DFT results

We ran r²SCAN on monoclinic Sr2Au6InGa in C2/m and found that its unscreened free-carrier plasma energy ħω_p is 4.17 eV, its minimum unscreened plasma energy over polarizations is 2.89 eV, its quasi-static Q_LSPR (−ε_1/ε_2) at 633 nm is 0.78, its opaque-surface solar absorptance α_sol is 30 %, its visible light transmission (VLT) through a 10 nm film is 31 % and its width of the hyperbolic region is 0.00 eV.

When hexagonal Hf6CuGa2 in P-62m is calculated with r²SCAN (remark: metallic, and in good metals electrons carry most of the heat), the B/G ratio is 1.78, the v_l is 4.29 km s⁻¹, the v_t is 2.43 km s⁻¹, the mean acoustic wave velocity is 2.71 km s⁻¹, the Debye temp. is 300 K and the minimum lattice thermal conductivity κ_min is 0.71 W/(m K).